Simulation summary

Task: estimate the RPBE//rev-vdW-DF2 result for the reaction Si(CH3)(OC(CF3)(CHC(CF3)(O)))* → hfac* + SiCH3* on Ir(111) (hfac: hexafluoroacetylacetonate) (remark: not checked against measurements).
Answer: Δ$_{r}$E for separately adsorbed species 0.09 eV